Task: estimate the PBEsol result for monoclinic Al2 Ga3 In1 Rb4 [#8].
Answer: cell volume per atom 31.0 Å³/atom